compound  symmetry  case  functional  remark  result
AsTeS2  P1  -  DFT-PBEsol  doubtful  effective mass of electrons 0.27 m_0
CaTlSeBr  R3m  -  RPA@r²SCAN  -  ΔEf -1.65 eV atom⁻¹
In2GaAlSb2As2  Cm  4/4 SL  DFT-r2SCAN  -  average distance from Sb to its 4 nearest neighbors 2.725 Å; average distance from As to its 4 nearest neighbors 2.588 Å
Ni4AlGaSi2Ge4  P1  1/1 SL  PET-OMat-S (machine-learned potential)  -  ΔEf -0.30 eV atom⁻¹